First-principles data

At the r²SCAN level, Zn$_3$Cd$_3$S$_5$Se (space group P3m1, trigonal) shows a directionally averaged hole effective mass (harmonic mean) of 0.374 m_e. At the SevenNet-l3i5 (machine-learned potential) level, Cu$_3$Co$_5$ (space group P$\bar{6}$m2, hexagonal) (biaxially strained by -1.2% in the (0001) plane) shows a volume of 11 Å³ per atom.